MgNa2O4Si [Pc], neutral vacancy on the Na sublattice (V_Na) (site 2 of 2), vs. pure elements, 32 atoms/cell by MACE-MPA-0 (machine-learned potential) => defect formation energy 3.30 eV
platinum nickel silicide (PtNiSi2) [Pmc21], (010) surface, film thickness 17.2 Å by r2SCAN meta-GGA => density of states within about 0.2 eV of the Fermi level 0.408 states/eV per atom
sodium silver oxide (NaAgO) [I4/mmm], (110) surface, film thickness 13.2 Å by PET-OMAD-S+D3(BJ) (machine-learned potential) => surface energy 0.64 J/m2
c-Si (111) surface, H-terminated 12.6 Å slab by HSE06 hybrid DFT => calculated smallest direct gap 2.475 eV; vs observed: bulk Si (Fd-3m): smallest direct gap = 3.5 eV (298 K, at zone centre)